Calculations on Pd2AuGaO5 (space group P-3m1) with DFT-r2SCAN yield a formation energy of -0.80 eV/atom.

With r²SCAN+U, we obtain for the magnesium vanadium oxide MgV₃O₄ (space group Pm3̄m) a bulk modulus of 180 GPa.